DFT results

| compound | space group | system | functional | remark | substitutional energy [eV] |
|---|---|---|---|---|---|
| V$_4$SnC$_2$Se | P$\bar{6}$m2 | $\mathrm{B_{C}}$ defect, 1 in 8 | HSE | - | 0.27 |
| Ti$_3$Bi | Pm$\bar{3}$n | $\mathrm{Si_{Bi}}$ defect, 1 in 8 | r²SCAN-L | - | -1.44 |
| VNi | Pnma | Ti substituting for V (10-fold site), 1 in 16 | r²SCAN+SOC | doubtful: it includes the strain energy of another functional's geometry | -0.60 |
| Ti$_3$Pd$_5$ | P4/mmm | $\mathrm{Ni_{Ti}}$ defect (next to 9 Pd and 5 Ti), 1 in 12 | r²SCAN | - | 1.00 |
| In4P3As | P3m1 | S substituting for As (site 1 of 2), 1 in 6 | r²SCAN | - | 0.21 |
| CaNb6Sn6 | P6/mmm | Al substituting for Sn (site 2 of 3), 1 in 18 | r²SCAN+rVV10 | - | 0.58 |
| Cs$_2$Mn$_3$Te$_4$ | Ibam | $\mathrm{Bi_{Te}}$ defect, 1 in 16 | MS-PBEl | not the ground state; doubtful: it includes the strain energy of another functional's geometry | 1.99 |
| HfTa2MoC3 | R3m | Nb substituting for Ta (site 1 of 2), 1 in 8 | r²SCAN | - | 0.17 |
| WMo5Co7 | R3m | Hf substituting for W, 1 in 4 | SevenNet-0 (machine-learned potential) | - | -0.47 |
| hexagonal tungsten disilicide | - | $\mathrm{Sc_{W}}$ defect, 1 in 9 | PET-OMat-S (machine-learned potential) | - | -0.30 |
| In$_5$AlAs$_4$Sb$_2$ | P3m1 | $\mathrm{Pb_{In}}$ defect (site 2 of 5), 1 in 15 | r²SCAN+SOC | doubtful: it includes the strain energy of another functional's geometry | 1.38 |
| merenskyite (palladium ditelluride) | - | $\mathrm{Au_{Pd}}$ defect, 1 in 9 | r²SCAN | - | 0.91 |
| Cu$_2$CdSnTe$_4$ | I$\bar{4}$2m | $\mathrm{Mo_{Cd}}$ defect, 1 in 4 | PET-OMat-S (machine-learned potential) | - | 2.38 |
| L10 CoPt | P4/mmm | $\mathrm{Cd_{Co}}$ defect, 1 in 16 | GGA-PBEsol | - | 0.26 |
| Hf$_2$PtGa$_2$ | C2/m | $\mathrm{Zr_{Hf}}$ defect (10-fold site), 1 in 12 | r²SCAN | - | -0.23 |
| Sc$_3$Pd$_2$In$_4$ | P3 | $\mathrm{Hf_{Sc}}$ defect, 1 in 9 | PET-OMat-S (machine-learned potential) | - | 0.80 |